DFT results

At the DFT-HSE06 level, Pt6ZnSb (space group P4/mmm) shows a calculated VBM–CBM gap of 0.0 eV. According to HSE06+D3(BJ), Ta2WZrSe8 (space group P-6m2) has a calculated VBM–CBM gap of 0.0 eV. According to HSE12, PtNi3Si2 (space group P-6m2, No. 187) has a calculated VBM–CBM gap of 0.0 eV. At the DFT-PBEsol level, ordered CaI1.5Br0.5 (space group P-3m1, No. 164) shows a calculated VBM–CBM gap of 2.6 eV.